First-principles data

With DFT (PBE), we obtain for Cu2MgSiS4 (P-3m1, No. 164) a cell parameter a of 3.589 angstrom, a c of 13.91 angstrom, a density of 3.294 g/cm³ and an average distance from each atom to its closest neighbor of 2.209 angstrom. Experimentally, Cu2MgSiS4 (phase not stated) has a density of 3.392 g/cm³ (X-ray density, orthorhombic).

Calculations on CdZrO3 (cadmium zirconate) (R3c, No. 161) ((10-10)-plane biaxial strain: +1%, cell clamped out of plane) with HSE06@PBE yield a theoretical direct band gap of 4.052 eV.

With HSE06 hybrid DFT, we obtain for Ga5AlP6 (P3m1, No. 156) a theoretical direct band gap of 2.325 eV.

With GW (G0W0 from PBE), we obtain for InScAl2O6 (Imm2, No. 44) a theoretical energy band gap of 4.08 eV.

Calculations on Pb2ScBiO6 (P4/mmm, No. 123) (at 6 GPa) with CHGNet 0.3.0 (machine-learned potential) yield an average volume per atom of 14.3 Å^3/atom.

Calculations on EuMg2Bi2 (P-3m1, No. 164) (+0.8% isotropic strain within the (0001) plane) with r2SCAN meta-GGA yield a N(E) within ~0.2 eV of E_F of 0.507 states/eV per atom, a spin polarisation in the vicinity of the Fermi level of 99.48 % and a maximum spin magnetic moment on a single atom of 6.592 μB.

Calculations on TaMo (Pm-3m, No. 221) with DFT (PBEsol) (remark: without LO-TO splitting) yield a maximum zone-center phonon frequency (no LO-TO splitting) of 229 1/cm.

Calculations on Mg4CdZnAs4 (Pm, No. 6) with DFT (PBEsol) yield a direction-averaged hole mass m_h (harmonic mean) of 0.319 m_e.